First-principles data

With PBEsol on HSE06 geometries, we obtain for a defect pair of substitutional In and a native Si interstitial in Si (charge 0, spin 1/2, about Cs symmetry, nucleus: Si with 3 Si at 2.34 to 2.35 Å and 1 In at 2.59 Å, 2.94 Å from the atom with the most spin) (remark: probably depends on the cell's size; the isotropic part lacks core polarization) a Fermi-contact hyperfine coupling a for silicon-29 of -19.8 MHz and an anisotropic ²⁹Si hyperfine constant b (A∥ = a + 2b) of -2.52 MHz.